{"compound": "ScRu2P2", "space_group": "I4/mmm", "method": "MACE-MPA-0 (machine-learned potential)", "K0 [GPa]": 168}
{"compound": "cesium rubidium gold phosphide CsRb2Au3P2", "space_group": "R-3m", "method": "PET-OMAD-S+D3(BJ) (machine-learned potential)", "K0 [GPa]": 31}